At the DFT (r2SCAN) level, a Si dangling bond (backed by two Si and one Ge, a centre of the Pb family) with N in place of the Si near the interface of SiO2 on Si0.5Ge0.5(001) pseudomorphic to Si (at a depth of 0.9 Å in the Si0.5Ge0.5 from interface 1) (remark: one site in one model; shallow levels aren't counted) shows a sole stable charge state within the Si0.5Ge0.5 band gap of 0.00 e.